Q: What does r²SCAN on HSE06 geometries give for the point defect Al(N) in wurtzite aluminum nitride (charge 0, spin 1, about C3v symmetry, nucleus: Al with 3 N at 1.86 to 1.87 Å and 1 Al at 2.32 Å, 2.32 Å from the atom with the most spin, mean of 3 alike) (remark: the isotropic part lacks core polarization)?
A: The isotropic component of the aluminum-27 hyperfine interaction is 116 MHz and the axial part b of the aluminum-27 hyperfine interaction (A∥ = A_iso + 2b) is 13.9 MHz.

Task: estimate the ωB97M-V//ωB97X-D3(BJ) result for the gas-phase dissociative ionization e⁻ + Ru(CO)4(NCMe) → Ru(CO)4 + MeCN⁺ + 2 e⁻ (NCMe: acetonitrile) (remark: not checked against measurements).
Answer: thermochemical onset at 0 K 12.69 eV

Q: What does PBE0-D3(BJ)//ωB97X-D3(BJ) give for the loss of O⁻ from SeO2 on gas-phase electron attachment to leave neutral SeO (remark: not checked against measurements)?
A: The thermochemical onset at 0 K is 2.53 eV.

Q: What does r²SCAN+rVV10 give for the reaction C2F3O2* + H* → CF3COOH at a full inhibitor layer of CF3COOH (bound by CF3COOH + OH* → C2O2F3* + H2O; 3.6 per nm²) on amorphous Al2O3 with 7.2 OH/nm² (supercell area of 1.11 nm²) (remark: one patch of a glass that a learned potential made; the slab has a lower form)?
A: The Bader net atomic charge of the reacting Al at the saddle point is 2.59 e and the Bader net atomic charge of the reacting H at the saddle point is 0.64 e.

Q: What does ωB97M-V//ωB97X-D3(BJ) give for gaseous Zn(vinyl)2 (name: divinylzinc) (remark: the ion is at best metastable)?
A: The contribution of zinc 4s atomic orbitals to the molecular orbital holding the excess electron in the relaxed anion is 35 %, the contribution of carbon 2p atomic orbitals to the molecular orbital holding the excess electron in the relaxed anion is 12 %, the contribution of carbon 2s atomic orbitals to the molecular orbital holding the excess electron in the relaxed anion is 9 %, the excess-electron MO fraction outside the free atoms' occupied AO shells (optimized anion) is 42 % and the rms radius of the anion orbital holding the extra electron after geometry relaxation is 2.5 Å.

Task: estimate the hybrid DFT (HSE06) result for a F(i)-O(N) pair in wurtzite gallium nitride (P63mc) (charge +1, spin 1/2, about C1 symmetry, nucleus: F with 1 Ga at 1.84 Å, part of the defect, 2.18 Å from the atom with the most spin) (remark: this charge is never the stable one; in a test radical the isotropic part was over 25% off the all-electron value).
Answer: smallest-magnitude principal value of the ¹⁹F hyperfine tensor 182 MHz, principal value of A(¹⁹F) with the second-largest magnitude 183 MHz, ¹⁹F principal hyperfine coupling constant (largest in magnitude) 537 MHz and core-electron contribution A1c to the ¹⁹F Fermi contact term -76.7 MHz

Task: estimate the LAK + Boltzmann transport result for Mo-terminated A15 Mo3Al(100) with a flat, clean surface (minimal surface repeat unit) (remark: the same calculation in r2SCAN missed its lab check on pure metals).
Answer: diffuse scattering fraction 1 - p (0 for specular scattering) 0.040, dρ/d(1/t) per surface in the thick-film limit, averaged over transport directions 1.38 μΩ cm nm, thickness times the resistivity added by one surface of a thick film, for current along whichever of two perpendicular surface axes is less resistive 1.26 μΩ cm nm, excess resistivity–thickness product per surface of a thick film for transport along the more resistive of two orthogonal surface directions 1.50 μΩ cm nm, diffuse fraction (1 − p) for the unrelaxed atomic positions, 0 for mirror-like reflection 0.049 and surface-scattering contribution to the resistivity–thickness product per surface, thick-film limit, for fully diffuse scattering (p = 0) 34.14 μΩ cm nm

Task: estimate the LAK on r²SCAN geometries result for an In atom (bonded to 4 O; to 5 O without the defect; 2.59 Å from the defect) at an O vacancy holding one H (charge +1; as H on metal; the missing O was bonded to 3 In and 1 Zn; nearest metals Zn at 1.8 Å, In at 2.2 Å, In at 2.4 Å, In at 2.6 Å and In at 3.2 Å) in amorphous In-Ga-Zn-O (In:Ga:Zn = 2:1:2) (remark: such values missed their lab check, which had only other elements; a learned potential made the glass; the sign means little, as η is near 1).
Answer: ¹¹⁵In NQCC (C_Q) 233 MHz

Q: What does r²SCAN+rVV10 give for RuAl (110) surface, bare before adsorption, with 16.0 × 10¹⁴ F atoms/cm² adsorbed (cell area 1.00 nm²) (remark: a rebuilt layer, which a real surface needn't reach; from a provisional projection; r2SCAN+rVV10's magnetism here may be an artefact)?
A: The ⟨ICOHP⟩ of F–Al bonds for an added F atom bound to 2 Al with at least one of them over 0.6 Å higher than itself is -4.91 eV and the bond order (ICOBI) averaged over the bonds from added F to its Al neighbours (2 bonded, one or more over 0.6 Å higher than the F) is 0.36.

Q: What does transition-state theory on rev-vdW-DF2//r²SCAN+rVV10 give for the reaction O-H* + O-MoO2Cl* → (O)2MoO2* + HCl (later ligand exchange; following O-H* + MoO2Cl2 → O-MoO2Cl* + HCl; the grafted Mo is bonded to one O and one OH of the surface) on amorphous InGaZnO4 with 6.9 OH per nm² (1.16 nm² cell) (remark: r2SCAN+rVV10 missed its lab check on barriers; one patch of a glass that a learned potential made; the products lie above the transition state)?
A: The log10 k (k in s⁻¹) at 100 °C is 6.0, the log10 k (k in s⁻¹) at 200 °C is 7.4, the log10 k (k in s⁻¹) at 300 °C is 8.2 and the log10 k (k in s⁻¹) at 400 °C is 8.8.

Q: What does DFT (r2SCAN) give for an O atom (neighbours Ga at 1.83 Å (which has 3 O), Zn at 1.93 Å (4 O), Ga at 1.95 Å (6 O); 2.91 Å from the defect) at an O vacancy holding one H (charge 0; as H on metal; the missing O was bonded to 3 Ga; nearest metals Ga at 1.9 Å, Ga at 1.9 Å, Ga at 2.0 Å, Ga at 3.6 Å and Zn at 3.7 Å) in amorphous gallium-zinc oxide (5:1 Ga:Zn) (remark: not checked against measurements; a learned potential made the glass; this form is never the stable one in HSE06)?
A: The one-third of the trace of the ¹⁷O hyperfine tensor is -107 MHz, the smallest-magnitude principal value of the ¹⁷O hyperfine tensor is -82.0 MHz, the principal ¹⁷O hyperfine coupling constant of intermediate magnitude is -82.0 MHz and the principal value of A(¹⁷O) with the largest magnitude is -158 MHz.

Q: What does DFT-PBEsol give for the [011]-oriented step edge on the aluminum-terminated (100) face of cubic NiAl (nickel monoaluminide) (Pm-3m) (unreconstructed, one layer high, from the vicinal (3 -1 1) surface with terraces 6.1 Å wide, second lowest-energy edge termination in PBEsol at midway chemical potentials, whose least coordinated atom is Al with 6 neighbours, stoichiometric, mean over the Ni atoms with 13 neighbours within 2.98 Å)?
A: The outward relaxation perpendicular to the vicinal surface relative to the bulk-terminated position is 0.04 Å, the mean bond-length relaxation (d − d_bulk)/d_bulk is 0.2 % and the centre of gravity of the occupied d states referenced to the Fermi energy is -2.36 eV.